K<sub>3</sub>H<sub>2</sub>F (No. 164) was studied in HISS, where its Hill-averaged shear modulus G<sub>H</sub> equals 13.58 GPa, its Hill-averaged Young's modulus equals 33.14 GPa, its elastic modulus C<sub>11</sub> equals 37.43 GPa, its elastic modulus C<sub>12</sub> equals 10.19 GPa, its elastic modulus C<sub>13</sub> equals 11.65 GPa and its elastic modulus C<sub>33</sub> equals 35.69 GPa. MoW<sub>2</sub>Pt<sub>6</sub>Cu<sub>3</sub> (No. 65) was studied in EAM (force field), where its Hill-averaged shear modulus G<sub>H</sub> equals 46.32 GPa, its Hill-averaged Young's modulus equals 128.6 GPa, its maximum phonon frequency at Γ (simulation cell) equals 202.0 1/cm, its WPt<sub>2</sub>Cu–MoPt<sub>2</sub>Cu mixing energy (P4/mmm endmembers as reference) equals 0.104 meV per atom, its Poisson's ratio (Voigt–Reuss–Hill average) equals 0.387 and its longitudinal acoustic velocity (polycrystalline average) equals 3.820 km s⁻¹. Within SevenNet-l3i5 (machine-learned potential), Ni<sub>4</sub>Al<sub>2</sub>Si<sub>5</sub>Ge (No. 1) is found to have a Hill-averaged shear modulus G<sub>H</sub> of 42.75 GPa, a Hill-averaged Young's modulus of 116.7 GPa, a maximum phonon frequency at Γ (simulation cell) of 375.5 1/cm, a Ni<sub>2</sub>AlGe<sub>3</sub>–Ni<sub>2</sub>AlSi<sub>3</sub> mixing energy (C2221 endmembers as reference) of 0.063 meV per atom, a Poisson's ratio (Voigt–Reuss–Hill average) of 0.365 and a longitudinal acoustic velocity (polycrystalline average) of 6.240 km s⁻¹. Within PBEsol, BaBeAsH (No. 156) is found to have a Hill-averaged shear modulus G<sub>H</sub> of 44.71 GPa, a Hill-averaged Young's modulus of 107.0 GPa, an elastic modulus C<sub>11</sub> of 126.2 GPa, an elastic modulus C<sub>12</sub> of 24.09 GPa, an elastic modulus C<sub>13</sub> of 33.24 GPa and an elastic modulus C<sub>33</sub> of 96.65 GPa. Within PET-OMAD-S (machine-learned potential), Ru<sub>3</sub>Pd<sub>3</sub>Al<sub>4</sub>Ga<sub>2</sub> (No. 12) is found to have a Hill-averaged shear modulus G<sub>H</sub> of 84.90 GPa, a Hill-averaged Young's modulus of 219.7 GPa, a maximum phonon frequency at Γ (simulation cell) of 364.4 1/cm, a RuPdGa<sub>2</sub>–RuPdAl<sub>2</sub> mixing energy (P4/mmm endmembers as reference) of -2.072 meV per atom, a Poisson's ratio (Voigt–Reuss–Hill average) of 0.294 and a longitudinal acoustic velocity (polycrystalline average) of 5.727 km s⁻¹. Within MACE-MPA-0 (machine-learned potential), LaLuO3 (R-3) is found to have a Hill-averaged shear modulus G<sub>H</sub> of 51.53 GPa, a Hill-averaged Young's modulus of 135.5 GPa, an elastic modulus C<sub>11</sub> of 219.2 GPa, an elastic modulus C<sub>12</sub> of 109.9 GPa, an elastic modulus C<sub>13</sub> of 80.72 GPa and an elastic modulus C<sub>33</sub> of 150.6 GPa. Within MACE-MPA-0 (machine-learned potential), InGa<sub>3</sub>As<sub>4</sub> (No. 221) is found to have a Hill-averaged shear modulus G<sub>H</sub> of 32.29 GPa, a Hill-averaged Young's modulus of 83.84 GPa and a Poisson's ratio (Voigt–Reuss–Hill average) of 0.298. Within PBEsol0, magnesium orthogermanate (Mg<sub>2</sub>GeO<sub>4</sub>) (No. 164) is found to have a Hill-averaged shear modulus G<sub>H</sub> of 69.35 GPa, a Hill-averaged Young's modulus of 175.2 GPa, an elastic modulus C<sub>11</sub> of 186.1 GPa, an elastic modulus C<sub>12</sub> of 78.12 GPa, an elastic modulus C<sub>13</sub> of 65.87 GPa and an elastic modulus C<sub>33</sub> of 353.5 GPa. In the lab, Mg2GeO4 (spinel, Fd-3m) shows a shear modulus of 110 GPa (single crystal, 298 K). Rb<sub>2</sub>TiBr<sub>2</sub>Cl<sub>4</sub> (No. 139) was studied in r2SCAN, where its Hill-averaged shear modulus G<sub>H</sub> equals 7.80 GPa, its Hill-averaged Young's modulus equals 19.86 GPa, its Rb<sub>2</sub>TiBr<sub>6</sub>–Rb<sub>2</sub>TiCl<sub>6</sub> mixing energy (Fm-3m endmembers as reference) equals 2.741 meV per atom, its Poisson's ratio (Voigt–Reuss–Hill average) equals 0.272, its longitudinal acoustic velocity (polycrystalline average) equals 2.765 km s⁻¹ and its transverse elastic wave velocity in the polycrystal equals 1.546 km s⁻¹. Within PBEsol, LaGaTeSe (No. 6) is found to have a Hill-averaged shear modulus G<sub>H</sub> of 33.87 GPa, a Hill-averaged Young's modulus of 84.89 GPa, a Poisson's ratio (Voigt–Reuss–Hill average) of 0.253, a longitudinal acoustic velocity (polycrystalline average) of 3.944 km s⁻¹, a transverse elastic wave velocity in the polycrystal of 2.267 km s⁻¹ and an elastic-constant Debye temperature T<sub>D</sub> of 252.5 K. Within PET-OMat-S (machine-learned potential), V<sub>2</sub>MoMn (No. 225) is found to have a Hill-averaged shear modulus G<sub>H</sub> of 84.08 GPa, a Hill-averaged Young's modulus of 223.2 GPa, an elastic modulus C<sub>11</sub> of 379.9 GPa, an elastic modulus C<sub>12</sub> of 132.7 GPa, an elastic modulus C<sub>44</sub> of 64.67 GPa and a Poisson's ratio (Voigt–Reuss–Hill average) of 0.327. Within MACE-MPA-0 (machine-learned potential), ScAsTe (Pnma) is found to have a Hill-averaged shear modulus G<sub>H</sub> of 36.11 GPa, a Hill-averaged Young's modulus of 89.65 GPa, a Poisson's ratio (Voigt–Reuss–Hill average) of 0.241, a longitudinal acoustic velocity (polycrystalline average) of 4.191 km s⁻¹, a transverse elastic wave velocity in the polycrystal of 2.448 km s⁻¹ and an elastic-constant Debye temperature T<sub>D</sub> of 285.3 K. HfZrNb<sub>2</sub>N<sub>4</sub> (No. 156) was studied in PET-MAD-S 1.6 (machine-learned potential), where its Hill-averaged shear modulus G<sub>H</sub> equals 176.8 GPa, its Hill-averaged Young's modulus equals 426.2 GPa, its elastic modulus C<sub>11</sub> equals 488.1 GPa, its elastic modulus C<sub>12</sub> equals 143.8 GPa, its elastic modulus C<sub>13</sub> equals 91.05 GPa and its elastic modulus C<sub>33</sub> equals 544.5 GPa. Within PET-MAD-S 1.6 (machine-learned potential), Pb<sub>2</sub>CdSe<sub>3</sub> (No. 71) is found to have a Hill-averaged shear modulus G<sub>H</sub> of 20.70 GPa, a Hill-averaged Young's modulus of 54.87 GPa, a Poisson's ratio (Voigt–Reuss–Hill average) of 0.325, a longitudinal acoustic velocity (polycrystalline average) of 3.213 km s⁻¹, a transverse elastic wave velocity in the polycrystal of 1.636 km s⁻¹ and an elastic-constant Debye temperature T<sub>D</sub> of 181.2 K. Within BEEF-vdW, chalcopyrite silver aluminum ditelluride is found to have a Hill-averaged shear modulus G<sub>H</sub> of 15.17 GPa, a Hill-averaged Young's modulus of 40.29 GPa, an elastic modulus C<sub>11</sub> of 53.26 GPa, an elastic modulus C<sub>12</sub> of 31.29 GPa, an elastic modulus C<sub>13</sub> of 33.19 GPa and an elastic modulus C<sub>33</sub> of 49.61 GPa. Within PET-OMat-S (machine-learned potential), Co4V2Si3Ge (Amm2) is found to have a Hill-averaged shear modulus G<sub>H</sub> of 47.82 GPa, a Hill-averaged Young's modulus of 131.9 GPa, a maximum phonon frequency at Γ (simulation cell) of 534.6 1/cm, a Co<sub>2</sub>VSi<sub>2</sub>–Co<sub>2</sub>VGe<sub>2</sub> mixing energy (I4/mmm endmembers as reference) of 2.838 meV per atom, a Poisson's ratio (Voigt–Reuss–Hill average) of 0.379 and a longitudinal acoustic velocity (polycrystalline average) of 6.183 km s⁻¹. Within MACE-MPA-0 (machine-learned potential), Pd<sub>3</sub>PtNi<sub>6</sub> (No. 6) is found to have a Hill-averaged shear modulus G<sub>H</sub> of 64.31 GPa, a Hill-averaged Young's modulus of 173.2 GPa, a maximum phonon frequency at Γ (simulation cell) of 242.8 1/cm, a Pt<sub>2</sub>Ni<sub>3</sub>–Pd<sub>2</sub>Ni<sub>3</sub> mixing energy (Pm endmembers as reference) of 5.831 meV per atom, a Poisson's ratio (Voigt–Reuss–Hill average) of 0.347 and a longitudinal acoustic velocity (polycrystalline average) of 4.955 km s⁻¹. Within EAM (force field), Ti<sub>4</sub>Mo<sub>3</sub> (No. 8) is found to have a Hill-averaged shear modulus G<sub>H</sub> of 69.53 GPa, a Hill-averaged Young's modulus of 181.7 GPa, a Poisson's ratio (Voigt–Reuss–Hill average) of 0.306, a longitudinal acoustic velocity (polycrystalline average) of 6.037 km s⁻¹, a transverse elastic wave velocity in the polycrystal of 3.190 km s⁻¹ and an elastic-constant Debye temperature T<sub>D</sub> of 415.9 K. Sr<sub>5</sub>Ca (No. 189) was studied in PET-OMAD-S (machine-learned potential), where its Hill-averaged shear modulus G<sub>H</sub> equals 6.46 GPa, its Hill-averaged Young's modulus equals 16.55 GPa, its elastic modulus C<sub>11</sub> equals 21.19 GPa, its elastic modulus C<sub>12</sub> equals 11.47 GPa, its elastic modulus C<sub>13</sub> equals 4.74 GPa and its elastic modulus C<sub>33</sub> equals 28.67 GPa. Fe<sub>4</sub>Co<sub>4</sub>Pt (No. 44) was studied in EAM (force field), where its Hill-averaged shear modulus G<sub>H</sub> equals 34.67 GPa, its Hill-averaged Young's modulus equals 97.01 GPa, its maximum phonon frequency at Γ (simulation cell) equals 269.8 1/cm, its Poisson's ratio (Voigt–Reuss–Hill average) equals 0.399, its longitudinal acoustic velocity (polycrystalline average) equals 4.435 km s⁻¹ and its transverse elastic wave velocity in the polycrystal equals 1.816 km s⁻¹. In2Al5As6Sb (R3m) was studied in SevenNet-0+D3(BJ) (machine-learned potential), where its Hill-averaged shear modulus G<sub>H</sub> equals 22.86 GPa, its Hill-averaged Young's modulus equals 61.10 GPa, its elastic modulus C<sub>11</sub> equals 95.96 GPa, its elastic modulus C<sub>12</sub> equals 44.40 GPa, its elastic modulus C<sub>13</sub> equals 42.13 GPa and its elastic modulus C<sub>33</sub> equals 111.9 GPa. Within MACE-MPA-0 (machine-learned potential), La<sub>3</sub>YNi<sub>14</sub> (No. 160) is found to have a Hill-averaged shear modulus G<sub>H</sub> of 48.90 GPa, a Hill-averaged Young's modulus of 129.2 GPa, a maximum phonon frequency at Γ (simulation cell) of 265.3 1/cm, an Y<sub>2</sub>Ni<sub>7</sub>–La<sub>2</sub>Ni<sub>7</sub> mixing energy (R-3m endmembers as reference) of 2.402 meV per atom, a Poisson's ratio (Voigt–Reuss–Hill average) of 0.321 and a longitudinal acoustic velocity (polycrystalline average) of 4.744 km s⁻¹. Ag<sub>3</sub>ScAl<sub>2</sub>O<sub>6</sub> (No. 12) was studied in PBEsol+D3(BJ), where its Hill-averaged shear modulus G<sub>H</sub> equals 53.94 GPa, its Hill-averaged Young's modulus equals 146.0 GPa, its maximum phonon frequency at Γ (simulation cell) equals 692.1 1/cm, its AgAlO<sub>2</sub>–AgScO<sub>2</sub> mixing energy (R-3m endmembers as reference) equals 24.28 meV per atom, its Poisson's ratio (Voigt–Reuss–Hill average) equals 0.353 and its longitudinal acoustic velocity (polycrystalline average) equals 6.166 km s⁻¹. Within MACE-MPA-0 (machine-learned potential), Ti2NbVPt12 (No. 139) is found to have a Hill-averaged shear modulus G<sub>H</sub> of 107.6 GPa, a Hill-averaged Young's modulus of 282.4 GPa, a maximum phonon frequency at Γ (simulation cell) of 239.9 1/cm, a TiVPt<sub>6</sub>–TiNbPt<sub>6</sub> mixing energy (P4/mmm endmembers as reference) of -4.466 meV per atom, a Poisson's ratio (Voigt–Reuss–Hill average) of 0.312 and a longitudinal acoustic velocity (polycrystalline average) of 4.768 km s⁻¹. Within PBEsol, CaRhSb<sub>2</sub> (No. 129) is found to have a Hill-averaged shear modulus G<sub>H</sub> of 33.84 GPa, a Hill-averaged Young's modulus of 84.89 GPa, an elastic modulus C<sub>11</sub> of 109.9 GPa, an elastic modulus C<sub>12</sub> of 47.88 GPa, an elastic modulus C<sub>13</sub> of 34.47 GPa and an elastic modulus C<sub>33</sub> of 77.03 GPa. Within SevenNet-l3i5 (machine-learned potential), ZrTi<sub>2</sub>PdNi<sub>3</sub>P<sub>4</sub> (No. 6) is found to have a Hill-averaged shear modulus G<sub>H</sub> of 61.78 GPa, a Hill-averaged Young's modulus of 163.1 GPa, a maximum phonon frequency at Γ (simulation cell) of 401.2 1/cm, a Zr<sub>3</sub>PdNi<sub>3</sub>P<sub>4</sub>–Ti<sub>3</sub>PdNi<sub>3</sub>P<sub>4</sub> mixing energy (Pm endmembers as reference) of 8.514 meV per atom, a Poisson's ratio (Voigt–Reuss–Hill average) of 0.320 and a longitudinal acoustic velocity (polycrystalline average) of 6.097 km s⁻¹. Within MACE-MPA-0 (machine-learned potential), BaSr<sub>2</sub>Fe<sub>2</sub>SnO<sub>9</sub> (No. 164) is found to have a Hill-averaged shear modulus G<sub>H</sub> of 68.63 GPa, a Hill-averaged Young's modulus of 174.6 GPa, an elastic modulus C<sub>11</sub> of 224.3 GPa, an elastic modulus C<sub>12</sub> of 87.30 GPa, an elastic modulus C<sub>13</sub> of 74.10 GPa and an elastic modulus C<sub>33</sub> of 228.4 GPa. Within PET-OMAD-S (machine-learned potential), MgZnPb<sub>4</sub>Sn<sub>4</sub>Te<sub>10</sub> (No. 6) is found to have a Hill-averaged shear modulus G<sub>H</sub> of 17.63 GPa, a Hill-averaged Young's modulus of 46.41 GPa, a maximum phonon frequency at Γ (simulation cell) of 187.4 1/cm, a Poisson's ratio (Voigt–Reuss–Hill average) of 0.316, a longitudinal acoustic velocity (polycrystalline average) of 3.004 km s⁻¹ and a transverse elastic wave velocity in the polycrystal of 1.558 km s⁻¹. Within AM05, Ba<sub>6</sub>SnGeO<sub>2</sub> (No. 225) is found to have a Hill-averaged shear modulus G<sub>H</sub> of 27.57 GPa, a Hill-averaged Young's modulus of 67.46 GPa, a maximum phonon frequency at Γ (simulation cell) of 308.0 1/cm, a Poisson's ratio (Voigt–Reuss–Hill average) of 0.224, a longitudinal acoustic velocity (polycrystalline average) of 3.739 km s⁻¹ and a transverse elastic wave velocity in the polycrystal of 2.231 km s⁻¹. Within PET-OMat-S (machine-learned potential), CoPdSb<sub>2</sub> (No. 164) is found to have a Hill-averaged shear modulus G<sub>H</sub> of 42.56 GPa, a Hill-averaged Young's modulus of 113.7 GPa, an elastic modulus C<sub>11</sub> of 165.2 GPa, an elastic modulus C<sub>12</sub> of 102.0 GPa, an elastic modulus C<sub>13</sub> of 80.45 GPa and an elastic modulus C<sub>33</sub> of 180.3 GPa. Ga2TeSe (Pnma) was studied in PET-OMat-S+D3(BJ) (machine-learned potential), where its Hill-averaged shear modulus G<sub>H</sub> equals 16.55 GPa, its Hill-averaged Young's modulus equals 41.63 GPa and its Poisson's ratio (Voigt–Reuss–Hill average) equals 0.258. Mg3ZnGe2O8 (R-3m) was studied in PBEsol, where its Hill-averaged shear modulus G<sub>H</sub> equals 92.84 GPa, its Hill-averaged Young's modulus equals 236.8 GPa, its maximum phonon frequency at Γ (simulation cell) equals 740.1 1/cm, its Mg<sub>2</sub>GeO<sub>4</sub>–Zn<sub>2</sub>GeO<sub>4</sub> mixing energy (Fd-3m endmembers as reference) equals -4.124 meV per atom, its Poisson's ratio (Voigt–Reuss–Hill average) equals 0.275 and its longitudinal acoustic velocity (polycrystalline average) equals 7.888 km s⁻¹.